- fluorinated rutile SnO2(110) with 4.7 terminal and 4.7 bridging F per nm², etch step *SnF2 + HCl(g) → *SnF2-Cl + H (on 1 O) (HCl splitting its H-Cl bond), at a site with one Sn that starts bonded to O at 2.02, O at 2.02, O at 2.03, O at 2.03, F at 2.08 and F at 2.08 Å, 1.29 nm² cell: r2SCAN+rVV10 (remark: sensitive to the slab's thickness) length of the newly formed Sn–Cl bond in the product 2.45 Å